DFT results

| formula | symmetry | theory | remark | result |
|---|---|---|---|---|
| KMgCdInSe2S2 | C2 | r2SCAN meta-GGA | - | density 3.783 g/cm³; mean distance to the nearest neighbour 2.575 Å; lattice constant a 9.013 Å; lattice constant b 10.30 Å; lattice constant c 6.587 Å; β of the conventional cell 132.6 ° |
| TaV2CN2 | Cm | DFT (PBEsol) | - | volume 9 Å³ per atom |
| MgCdZnO3 | P3m1 | PET-MAD-S 1.6 (machine-learned potential) | - | volume 13 Å³ per atom |
| Zn2OS | I-42d | DFT (PBEsol) | doubtful | static dielectric constant 10 |
| CaS2 | Cmcm | WC | - | volume 23 Å³ per atom |
| Pb3PO4F3 | P1 | SevenNet-0 (machine-learned potential) | - | shear modulus (Hill average) 10.92 GPa; Young's modulus (Hill average) 26.88 GPa; Poisson's ratio (Hill average) 0.230; longitudinal speed of sound in a polycrystal 2.308 km/s; transverse speed of sound in a polycrystal 1.366 km/s; elastic Debye temperature 166.1 K |
| Ta2PtAl3 | R-3m | DFT (PBEsol) | - | elastic constant C33 399.1 GPa; elastic constant C44 123.7 GPa; Drude plasma energy (mean over directions) 3.906 eV; Drude plasma energy (in the basal plane) 3.768 eV; Drude plasma energy (along c) 4.169 eV; resistivity times mean free path, ρλ (mean over directions) 15.77 10⁻¹⁶ Ω m² |
| KBiTi2O6 | P4mm | MACE-MPA-0+D3(BJ) (machine-learned potential) | - | formation energy -2.7 eV per atom |
| Na2SbO3F | I4mm | r²SCAN+D3(BJ) | - | hole mass (harmonic mean over directions) 1.336 m_e |
| Ga3Al2N5 | Imm2 | PET-MAD-S 1.6 (machine-learned potential) | - | formation energy -1.1 eV per atom |
| ordered Rh2Ga0.5Al0.5Sn | Pmmm | HSE06 hybrid DFT | without LO-TO splitting | highest zone-center phonon frequency 282 cm⁻¹ |
| Ac4N2Se2O | Cm | r2SCAN meta-GGA | doubtful | mean electron effective mass 0.41 electron masses |
| Sn5Ge4C3 | Cm | HSEsol | - | volume 20 Å³ per atom |
| CaHfV2O8 | I-4m2 | PET-MAD-S 1.6 (machine-learned potential) | without LO-TO splitting | highest zone-center phonon frequency 920 cm⁻¹ |
| CaGeP2 | I-42d | DFT-LDA | - | calculated smallest direct gap 1.475 eV |
| NbReMo2Se8 | Pmm2 | r²SCAN+D3(BJ) | - | lowest optical phonon at the zone centre (negative if imaginary) 27.01 cm⁻¹ |